DFT results

the reaction HCl* → Cl* + H* on Rh(111) precovered with 6.0 I per nm², 1.01 nm² cell by rev-vdW-DF2 → r(Cl···H) of the scissile bond in the transition structure 1.42 angstrom, magnitude of the imaginary frequency at the transition state in the rigid-slab approximation 88 cm⁻¹, q<sub>Bader</sub>(ads) at the TS -0.14 e, zero-point energy correction to the forward activation energy -0.04 eV
dissociation of HCl* into Cl* and H* on Si-terminated C49 TiSi<sub>2</sub>(021) (lattice parameters a < c < b) by rev-vdW-DF2 → r(Cl···H) of the scissile bond in the transition structure 1.43 angstrom, magnitude of the imaginary frequency at the transition state in the rigid-slab approximation 67 cm⁻¹, q<sub>Bader</sub>(ads) at the TS -0.25 e, zero-point energy correction to the forward activation energy -0.05 eV